Computed values

| Formula | Symmetry | Case | Functional | Remark | Result |
|---|---|---|---|---|---|
| La2PdCuO6 | - | (11-20) film, about 8 Å thick, with S for the outermost O | r²SCAN | doubtful: a missing or small moment may come from starting with too little spin, or none | electronic density of states near the Fermi level (within about 0.2 eV) 0.235 states/eV per atom |
| nickel monoboride (NiB) | I41/amd, tetragonal | (110)-oriented surface, film thickness 4.1 Å | r²SCAN | - | electronic density of states near the Fermi level (within about 0.2 eV) 0.343 states/eV per atom |
| Zr2N | I41/amd, tetragonal | (001)-oriented surface, film thickness 11.9 Å | r2SCAN+rVV10 | - | electronic density of states near the Fermi level (within about 0.2 eV) 0.477 states/eV per atom |
| Zr3C | R-3m, rhombohedral | (11-20)-oriented surface, film thickness 6.5 Å | LDA | - | electronic density of states near the Fermi level (within about 0.2 eV) 1.196 states/eV per atom |
| ordered Mg0.5Zn0.5Sc | P4mm, tetragonal | - | GGA-PBEsol | - | electronic density of states near the Fermi level (within about 0.2 eV) 1.098 states/eV per atom; avg. Fermi velocity vF 2.838 10⁵ m/s; Voigt–Reuss–Hill shear modulus 37.10 GPa; E_VRH 91.77 GPa; elastic tensor component C11 94.16 GPa; elastic tensor component C12 32.04 GPa |
| Ir2Co | - | (110)-oriented slab, ~9 Å thick ({100} of the parent cubic lattice), outermost Co replaced by Rh | GGA-PBEsol | - | electronic density of states near the Fermi level (within about 0.2 eV) 1.277 states/eV per atom; spin polarization near EF -3.39 %; highest spin moment of any atom 1.052 μB |
| CuAl5 | P4/mmm, tetragonal | (101)-oriented surface, film thickness 13.6 Å | HISS | doubtful | electronic density of states near the Fermi level (within about 0.2 eV) 0.344 states/eV per atom |
| La2YSc | R3m, rhombohedral | (11-20)-oriented surface, film thickness 5.3 Å | BEEF-vdW | - | electronic density of states near the Fermi level (within about 0.2 eV) 2.161 states/eV per atom |
| Zr3TaN2 | Cmcm | (010) surface, 11.0 Å film | r2SCAN+D3(BJ)-ATM | - | electronic density of states near the Fermi level (within about 0.2 eV) 0.648 states/eV per atom |
| Zr5C4N | Immm, orthorhombic | (001)-oriented surface, film thickness 16.4 Å | r2SCAN+D3(BJ)-ATM | - | electronic density of states near the Fermi level (within about 0.2 eV) 0.261 states/eV per atom |
| Ir3PtAl4 | P4/mmm, tetragonal | (110)-oriented surface, film thickness 8.2 Å | MS-PBEl | - | electronic density of states near the Fermi level (within about 0.2 eV) 0.538 states/eV per atom |
| RhMn3Te8 | R-3m, rhombohedral | two-dimensional structure, 2 layers thick | r²SCAN | - | electronic density of states near the Fermi level (within about 0.2 eV) 0.353 states/eV per atom; spin polarization near EF 46.00 %; highest spin moment of any atom 3.573 μB |
| BaCa2Au2 | Cmc21, orthorhombic | - | GGA-PBEsol | doubtful | electronic density of states near the Fermi level (within about 0.2 eV) 0.741 states/eV per atom |
| Rh3Ni4 | I4/mmm, tetragonal | (101)-oriented surface, film thickness 7.8 Å | GGA-PBEsol | - | electronic density of states near the Fermi level (within about 0.2 eV) 1.772 states/eV per atom; spin polarization near EF -29.01 %; highest spin moment of any atom 0.779 μB |
| Sc2N | - | (001) film, about 7 Å thick, with Ga for the outermost Sc | vdW-DF3-opt1 | - | electronic density of states near the Fermi level (within about 0.2 eV) 0.365 states/eV per atom |
| Ta2Mo3 | R-3m | (0001) surface, 4.6 Å film | r²SCAN | - | electronic density of states near the Fermi level (within about 0.2 eV) 1.156 states/eV per atom |
| ordered CoTeCl0.5Br0.5 | Pmm2, orthorhombic | two-dimensional structure, 2 layers thick | rVV10 | - | electronic density of states near the Fermi level (within about 0.2 eV) 0.453 states/eV per atom; highest spin moment of any atom 0.235 μB |
| LuCo2Ge2 | I4/mmm, tetragonal | - | GGA-PBEsol | - | electronic density of states near the Fermi level (within about 0.2 eV) 0.589 states/eV per atom |
| TaMoNiAl | F-43m, cubic | (110)-oriented surface, film thickness 4.3 Å | LDA | - | electronic density of states near the Fermi level (within about 0.2 eV) 0.740 states/eV per atom |
| MgTi5 | P-6m2 | - | SG4 | - | electronic density of states near the Fermi level (within about 0.2 eV) 1.040 states/eV per atom |
| Sc6Ir5Pt | Cmmm, orthorhombic | (010)-oriented surface, film thickness 13.3 Å | GGA-PBEsol | - | electronic density of states near the Fermi level (within about 0.2 eV) 0.647 states/eV per atom |
| BaAg2GaSn | P4/nmm, tetragonal | (100)-oriented surface, film thickness 9.5 Å | vdW-DF3-opt2 | - | electronic density of states near the Fermi level (within about 0.2 eV) 0.519 states/eV per atom |
| TiCu3 | Pmmn | (100) surface, 4.3 Å film | r²SCAN | - | electronic density of states near the Fermi level (within about 0.2 eV) 0.938 states/eV per atom |
| MnNiSn | P63/mmc, hexagonal | (11-20)-oriented surface, film thickness 8.6 Å | GGA-PBEsol | - | electronic density of states near the Fermi level (within about 0.2 eV) 0.812 states/eV per atom; spin polarization near EF -33.06 %; highest spin moment of any atom 3.571 μB |
| Y2TeS | R3m | (11-20) surface, 4.0 Å film | MS-PBEl | - | electronic density of states near the Fermi level (within about 0.2 eV) 0.837 states/eV per atom |
| Ga3NAsSb | Imm2, orthorhombic | (100)-oriented surface, film thickness 3.7 Å | r²SCAN | - | electronic density of states near the Fermi level (within about 0.2 eV) 0.174 states/eV per atom |
| YbAu3 | Pmmn | - | MS-PBEl | doubtful | electronic density of states near the Fermi level (within about 0.2 eV) 0.335 states/eV per atom |
| PdAu4Ag3 | I4/mmm, tetragonal | - | r²SCAN | - | electronic density of states near the Fermi level (within about 0.2 eV) 0.298 states/eV per atom |
| HfTiMnRh | - | (110)-oriented slab, about 9 Å thick, with copper in place of the outermost manganese | HSE | - | electronic density of states near the Fermi level (within about 0.2 eV) 0.480 states/eV per atom |
| ordered Zr0.5Ti0.5B2 | P6/mmm, hexagonal | (11-20)-oriented surface, film thickness 7.7 Å | HSE12s | - | electronic density of states near the Fermi level (within about 0.2 eV) 0.296 states/eV per atom |
| BaSrIn | - | (110)-oriented slab, about 14 Å thick, with calcium in place of the outermost barium | HISS | - | electronic density of states near the Fermi level (within about 0.2 eV) 1.114 states/eV per atom |
| ordered Hf0.5Ti0.5As0.5P0.5 | P-3m1, trigonal | (11-20)-oriented surface, film thickness 3.6 Å | GGA-PBEsol | - | electronic density of states near the Fermi level (within about 0.2 eV) 0.578 states/eV per atom |